DFT results

| compound | space group | method | specific heat at constant volume at 298 K [J/(g K)] |
|---|---|---|---|
| Sr2CrN3 | P-1 | r2SCAN | 0.432 |
| antiperovskite Ca3SbN | - | r2SCAN | 0.442 |
| Lu15ScO24 | C2 | r2SCAN | 0.263 |
| ZnScAlO4 | Imma | r2SCAN | 0.633 |
| MgMnVF6 | P42nm | r2SCAN+U | 0.772 |
| SrLaAsTe | R3m | r2SCAN+rVV10 | 0.226 |
| In3O3(PO4) | R3m | r2SCAN | 0.405 |
| CuInGa4Te8 | P-42m | r2SCAN+rVV10 | 0.228 |
| Ba2Pd(AsO4)2 | C2/m | r2SCAN | 0.376 |
| Cd2BeO3 | Cmc21 | r2SCAN | 0.400 |
| Na5CaBr7 | Cmcm | r2SCAN+rVV10 | 0.440 |
| Ni5O8 | C2/m | r2SCAN+U | 0.533 |